orthorhombic zinc silicon nitride
functional: r2SCAN
electron band mass: 0.34 mₑ